Computed values

Q: What does LDA on r²SCAN+rVV10 geometries give for a Pca2_1 ZrO$_{2}$ (100) slab in vacuum (6 cation layers) (polar axis along c, 1×2 supercell, clean surfaces, 2 Y substituting for Zr in the second cation layer, 1 O vacancy, both per 51 Å² supercell) (remark: the same calculation in r2SCAN+rVV10 missed its lab check; the doped film is only metastable; the doped film is only metastable with the dopants in the middle)?
A: The energy of segregation from the film centre (negative if exothermic) is -0.158 eV per Y.